Simulation summary

bare anatase TiO2(101), N atom (in C8H24N4Ta; bonded to 2 C and Ta) of the adsorbed product of the step Ta(NMe2)5 → Ta(NMe2)4* + NMe2*, coverage 0.86 per nm²
functional: PBEsol ΔSCF on r2SCAN+rVV10 geometries
remark: not checked against measurements; the product may have lower forms
N 1s core-level shift vs. N bonded to 2 C and Ta in gas-phase Ta(NMe2)5, averaged over 5 such atoms: 1.03 eV

dissociation of adsorbed SiH₂I₂ into SiH₂I* and I* on Si-terminated WSi₂(112) (tetragonal phase) bearing 9.6 CO per nm², 1.24 nm² cell
functional: harmonic transition-state theory on r2SCAN+rVV10//rev-vdW-DF2
remark: the same calculation in rev-vdW-DF2 missed its lab check on clean surfaces' barriers; the layer has a lower arrangement that the search missed; the barrier may be too high, as the path starts above the reactants' lowest state; the surface itself rearranges; counts from the reactant's rearranged layer; the top may be too high, as its layer is in a higher form than the reactant's; the search may have missed a lower arrangement of the layer; may include a further rebuilding of the surface; the layer is metastable; only an estimate, as no saddle converged
log10(sr) at 300 °C, with sr the reactive sticking coefficient without blocking by the layer: -14.2

amorphous mixed oxide of indium, gallium and zinc in the atomic proportions 4:1:1, O atom (bonded to 4 In; to 3 In without the defect; 3.32 Å from the defect) at an O vacancy holding one H (charge -1; as H on metal; the missing O was bonded to 4 In; nearest metals In at 1.6 Å, In at 2.0 Å, In at 2.3 Å, In at 2.7 Å and In at 3.8 Å)
functional: r2SCAN
remark: such values missed their lab check; a learned potential made the glass; it may ionize in a larger cell; metals trap two of the electrons, and in HSE06 such forms are almost never as stable as charge +1
¹⁷O C_Q: 2.52 MHz
asymmetry parameter of the nuclear quadrupole interaction: 0.59

cubic diamond (C), H–S complex (Hᵢ–S_C), charge 0, spin 1/2, about Cs symmetry, nucleus: S with 1 H at 1.28 Å and 4 C at 1.71 to 1.78 Å, part of the defect and with the most spin
functional: DD-PBE0 on HSE06 geometries
remark: the isotropic part lacks core polarization
³³S Fermi contact hyperfine coupling: 85.8 MHz
anisotropic ³³S hyperfine parameter b (A∥ = a + 2b): 25.2 MHz

a-InGaZnO₄ (6.9 OH/nm²), band of the O-H stretch of OH bonded to Ga (one mode per cell) at the reacting site before the step O-H* + WF6 → O-WF5* + HF, 1.2 nm² cell
functional: rev-vdW-DF2
remark: not checked against measurements; one small patch, and a learned potential made the glass
IR intensity per cell with the field normal to the surface: 3.6 km/mol

wet-etch step in which HF and H₃O⁺ in water jointly break the V-O bond of the V₂O₅ cluster model VO(OH)₂-OVO(OH)₂, 3 further explicit waters, etchant at 1 mol/L, its parts already together, a path on which the metal first binds the new group
functional: ωB97M-V/SMD//B3LYP-D4
remark: this method missed its lab check; no saddle was found, so a constrained structure stands in for it; a structure keeps a stray imaginary mode; includes the metal's uptake of water; the metal may hold too few waters; forms with a further bridge, which can be much lower, were left out
Eel(TS2, V–O cleavage) − Eel(separated reactants): -51.6 kJ mol⁻¹

AlAs, H–Si complex (Hᵢ–Si_Al), charge 0, C3v symmetry, local vibrational mode: the highest of 2, mainly a stretch of Si-H
functional: r2SCAN
fraction of the mode's kinetic energy localized on the defect's H atom: 0.97
fraction of the mode's kinetic energy localized on the defect's Si atom: 0.03
displacement angle θ relative to ⟨111⟩ (defect H): 0 deg

RhH(CO)₄* → RhH(CO)₃* + CO* on Rh(111) with 7.9 CO/nm² preadsorbed, 1.01 nm² cell
functional: harmonic transition-state theory on optB88-vdW//rev-vdW-DF2
remark: the same calculation in rev-vdW-DF2 missed its lab check on clean surfaces' barriers; a bond is so stretched that an adsorbate may be little more than its pieces; a ligand is bound by another atom than usual; a pose with a barely broken bond is lower; an adsorbed state may be short-lived; the saddle has no imaginary mode on a rigid slab; may be too fast, as any rise to the separated fragments isn't counted
base-10 logarithm of the forward reaction rate constant in s⁻¹ at 200 °C: 13.0
base-10 logarithm of the forward reaction rate constant in s⁻¹ at 300 °C: 13.1
base-10 logarithm of the forward reaction rate constant in s⁻¹ at 400 °C: 13.1

monoclinic ZrO2 (P21/c), Hf on Zr's site next to interstitial O, charge -1, spin 1/2, about C1 symmetry, nucleus: O with 1 O at 2.04 Å, 1 Hf at 2.08 Å and 2 Zr at 2.15 to 2.21 Å, 2.04 Å from the atom with the most spin
functional: r2SCAN on HSE06 geometries
remark: this charge is never the stable one
electric quadrupole interaction constant eQV_zz/h of O-17: -4.01 MHz
site spin magnetisation (Voronoi-cell integration): 0.380 electrons

hexagonal La2O3 (P-3m1), Ge on La's site next to a vacancy of La, charge -2, atom: O with 1 Ge at 1.76 Å and 3 La at 2.53 to 3.06 Å, 1.8 Å from the defect
functional: r2SCAN ΔSCF
remark: such values missed their lab check
O 1s core-level shift relative to the same site in the perfect crystal: 0.82 eV
O 1s BE shift referenced to the mean over O sites in the pristine host: 0.96 eV
initial-state term of ΔEB(O 1s) (defective minus perfect crystal, same site): 0.52 eV
final-state relaxation contribution to the O 1s BE shift from the perfect-lattice value at the same site: 0.30 eV

α-cristobalite SiO₂(101) surface with 4.9 Si-H groups per nm², etch step (*O)3SiH + HF(g) + H2O(g) → (*O)2SiHF + *OH + H2O(g) (HF breaking the Si-O back bond, with H2O as the proton's relay), 1.63 nm² cell
functional: r2SCAN+rVV10
theoretical pre-reaction bandgap of the thin slab with surface states: 7.39 eV
theoretical transition-state bandgap of the thin slab with surface states: 6.37 eV
theoretical post-step slab gap (thin slab, incl. surface states, free of gaseous products): 7.25 eV

interstitially incorporated Ga in amorphous Ta₇₅Si₂₅, relaxed from the largest voids, mean over sites
functional: r2SCAN
remark: a learned potential made the glass
Ga Bader charge in the transition state for the lowest-barrier migration hop: -0.66 e
volume assigned to gallium by Bader partitioning at the transition state of the lowest-activation-energy hop: 15.9 Å^3
on-site magnetic moment of gallium at the saddle point of the lowest-activation-energy hop: 0 μB
first-neighbor distance of Ga at the saddle of the hop with the lowest activation energy: 2.42 Å

unpassivated GaN(10-10) surface, etch step CF3I(g) → CF3 (on 1 Ga) + I (on 1 Ga), where the CF3 is held only through its F, with no bond from its C to the surface (CF3I breaking its C-I bond), 0.99 nm² cell
functional: r2SCAN+rVV10
remark: not checked against measurements; a far lower form of the product probably exists
ΔE_rxn from isolated reactants to product: 0.11 eV

Si(100)-(2×1), with one Br on each dimer atom, one impact of a neutral 50 eV Ar atom, incident at 75° from the normal, on a line that passes 1.18 Å from Br 2.1 Å above the top and 0.66 Å from Br 2.1 Å above the top, slab at 0 K
functional: r2SCAN molecular dynamics
remark: not checked against measurements; one trajectory, not a mean
final translational energy E_f of scattered Ar: 45.95 eV
energy ratio E1/E0 of the scattered Ar projectile: 91.9 %
polar exit angle θf of scattered Ar, measured from the normal: 75 deg
deflection angle of the reflected Ar from its incoming direction: 35 deg

(10-11)-oriented LiTaO₃ surface (R3c, no. 161), LiNbO3-type structure, 16.9 Å slab, with a stepped cut in a cell of 5.47 × 9.09 Å at 86°, on one of the slab's two faces, for the Li atom 0.61 Å below the outermost atom
functional: r2SCAN
remark: may depend on the slab's thickness; the slab may have begun to change phase, so it may depend on the thickness
QTAIM atomic charge: 0.90 e
shortest lithium-oxygen distance: 1.869 Å

detachment of the C(CH₂)CHCHCHCH ring from Ir(cyclo[C(CH₂)CHCHCHCH])* on Ir(100), with both the ring and Ir remaining adsorbed
functional: harmonic transition-state theory on rev-vdW-DF2
remark: this method missed its lab check on barriers
log10 of the backward rate constant in site⁻¹ s⁻¹ at 300 °C and unit coverages: 0.5